Calculated properties

According to LAK on r²SCAN+rVV10 geometries, MoS2 (2H polytype, P63/mmc) containing 3.7×10²⁰ Br atoms per cm³ on 1% of its S lattice sites (bulk van der Waals crystal, ordered neutral dopants, lattice fixed at undoped-host r2SCAN+rVV10 values, m (Cs) site, without spin-orbit coupling) (remark: not checked against measurements; another form is close in energy, and other methods may prefer it) has a magnetic moment per dopant of 1 μB, a magnetic moment on Br of 0.07 μB and a magnetic moment on Br's neighbors of 0.95 μB.
At the rev-vdW-DF2 on r²SCAN+rVV10 geometries level, Sc (single atom) / free-standing pristine 1L GaSe (remark: the same calculation in r2SCAN+rVV10 missed its lab check; may not be converged; a lower state that displaces an atom of the sheet isn't counted) shows a binding energy (at its deepest site, against the free atom, positive if bound) of 2.55 eV.
According to HSE06 hybrid DFT, H interstitial near the amorphous HfO2/amorphous SiO2 interface (0.1 Å from interface 1 in a-HfO2, bonded to 1 O for q = +1 and to 1 Si for q = -1) (remark: one site in one model; includes a wider rearrangement of the stack; not converged with the cell's size; this method missed its lab check) has a transition level above valence band of amorphous HfO2 (+1/-1) of 3.54 eV, a transition level below conduction band of amorphous HfO2 (+1/-1) of 2.01 eV, a transition level above valence band of amorphous SiO2 (+1/-1) of 4.38 eV and a transition level below conduction band of amorphous SiO2 (+1/-1) of 3.10 eV.
At the level of a collision-limit estimate on CCSD(T)//PBE0-D3(BJ), the gas-phase reaction CuEt → Cu + Et (remark: not checked against measurements; the program warned about an electronic state) shows a log10 of an upper bound on the high-pressure rate constant in s⁻¹ (200 °C) of -8.5, a log10 of an upper bound on the high-pressure rate constant in s⁻¹ (300 °C) of -4.1 and a log10 of an upper bound on the high-pressure rate constant in s⁻¹ (400 °C) of -1.0.